Calculated properties

[scalar-relativistic ωB97M-V] Se–Ir pair (neutral atoms, isolated), lowest potential curve found, separated-atom asymptote set to zero (remark: not checked against measurements; lacks spin-orbit coupling, which matters here): interaction energy at a separation of 1.8 Å = -0.260 eV, interaction energy at a separation of 2 Å = -3.042 eV
[scalar-relativistic PBE0] Al–Ba pair (neutral atoms, isolated), lowest potential curve found, separated-atom asymptote set to zero (remark: not checked against measurements): interaction energy at a separation of 0.6 Å = 789.3 eV, interaction energy at a separation of 0.7 Å = 480.8 eV, interaction energy at a separation of 0.8 Å = 301.6 eV, interaction energy at a separation of 0.9 Å = 199.4 eV, interaction energy at a separation of 1 Å = 138.8 eV, interaction energy at a separation of 1.1 Å = 99.60 eV
[scalar-relativistic LDA] an isolated pair of neutral Ar and Cd atoms, lowest electronic state found, relative to the separate atoms (remark: not checked against measurements): interaction energy at a separation of 1.3 Å = 40.19 eV, interaction energy at a separation of 1.4 Å = 27.57 eV, interaction energy at a separation of 1.5 Å = 18.95 eV, interaction energy at a separation of 1.6 Å = 13.06 eV, interaction energy at a separation of 1.8 Å = 6.315 eV, interaction energy at a separation of 2 Å = 3.125 eV
[scalar-relativistic ωB97M-V] V–Ta pair (neutral atoms, isolated), lowest potential curve found, separated-atom asymptote set to zero (remark: not checked against measurements; lacks spin-orbit coupling, which matters here): interaction energy at a separation of 1 Å = 121.9 eV, interaction energy at a separation of 1.1 Å = 71.86 eV, interaction energy at a separation of 1.2 Å = 41.78 eV, interaction energy at a separation of 1.3 Å = 23.50 eV, interaction energy at a separation of 1.4 Å = 12.62 eV, interaction energy at a separation of 1.5 Å = 6.103 eV
[scalar-relativistic MP2] K–Ge pair (neutral atoms, isolated), lowest potential curve found, separated-atom asymptote set to zero (remark: not checked against measurements): interaction energy at a separation of 0.2 Å = 11247.0 eV, interaction energy at a separation of 0.25 Å = 6870.9 eV, interaction energy at a separation of 0.3 Å = 4441.4 eV, interaction energy at a separation of 0.35 Å = 3031.5 eV, interaction energy at a separation of 0.4 Å = 2169.9 eV, interaction energy at a separation of 0.45 Å = 1596.2 eV
[scalar-relativistic LDA] an isolated pair of neutral Ti and Y atoms, lowest electronic state found, relative to the separate atoms (remark: not checked against measurements): interaction energy at a separation of 0.25 Å = 9022.4 eV, interaction energy at a separation of 0.3 Å = 5954.3 eV, interaction energy at a separation of 0.35 Å = 4090.0 eV, interaction energy at a separation of 0.4 Å = 2806.6 eV, interaction energy at a separation of 0.45 Å = 1996.1 eV, interaction energy at a separation of 0.5 Å = 1467.7 eV
[scalar-relativistic MP2] He–Rb pair (neutral atoms, isolated), lowest potential curve found, separated-atom asymptote set to zero (remark: not checked against measurements): interaction energy at a separation of 0.3 Å = 657.3 eV, interaction energy at a separation of 0.35 Å = 475.1 eV, interaction energy at a separation of 0.4 Å = 354.3 eV, interaction energy at a separation of 0.45 Å = 267.8 eV, interaction energy at a separation of 0.5 Å = 204.1 eV, interaction energy at a separation of 0.6 Å = 122.1 eV
[scalar-relativistic LDA] Ca–Co pair (neutral atoms, isolated), lowest potential curve found, separated-atom asymptote set to zero (remark: not checked against measurements): interaction energy at a separation of 0.5 Å = 1011.6 eV, interaction energy at a separation of 0.6 Å = 528.9 eV, interaction energy at a separation of 0.7 Å = 282.8 eV, interaction energy at a separation of 0.8 Å = 158.6 eV, interaction energy at a separation of 0.9 Å = 92.39 eV, interaction energy at a separation of 1 Å = 54.48 eV
[scalar-relativistic PBE0] Sr–Y pair (neutral atoms, isolated), lowest potential curve found, separated-atom asymptote set to zero (remark: not checked against measurements): interaction energy at a separation of 0.3 Å = 9310.7 eV, interaction energy at a separation of 0.35 Å = 6207.3 eV, interaction energy at a separation of 0.4 Å = 4343.4 eV, interaction energy at a separation of 0.45 Å = 3180.0 eV, interaction energy at a separation of 0.5 Å = 2291.6 eV, interaction energy at a separation of 0.6 Å = 1241.8 eV
[scalar-relativistic r²SCAN] N–Rb pair (neutral atoms, isolated), lowest potential curve found, separated-atom asymptote set to zero (remark: not checked against measurements): interaction energy at a separation of 1 Å = 43.02 eV, interaction energy at a separation of 1.1 Å = 25.65 eV, interaction energy at a separation of 1.2 Å = 15.48 eV, interaction energy at a separation of 1.3 Å = 9.518 eV, interaction energy at a separation of 1.4 Å = 6.000 eV, interaction energy at a separation of 1.5 Å = 3.901 eV
[scalar-relativistic ωB97M-V] Ru–W pair (neutral atoms, isolated), lowest potential curve found, separated-atom asymptote set to zero (remark: not checked against measurements; lacks spin-orbit coupling, which matters here): interaction energy at a separation of 1.1 Å = 130.4 eV, interaction energy at a separation of 1.2 Å = 76.75 eV, interaction energy at a separation of 1.3 Å = 43.71 eV, interaction energy at a separation of 1.4 Å = 23.55 eV, interaction energy at a separation of 1.5 Å = 11.44 eV, interaction energy at a separation of 1.6 Å = 4.376 eV
[scalar-relativistic r²SCAN] an isolated pair of neutral Li and Y atoms, lowest electronic state found, relative to the separate atoms (remark: not checked against measurements): interaction energy at a separation of 2.4 Å = -0.341 eV